First-principles data

formula	space group	theory	magnetization M [Bohr magnetons per atom]
intermetallic Tc3Pd	P63/mmc	r²SCAN	0.0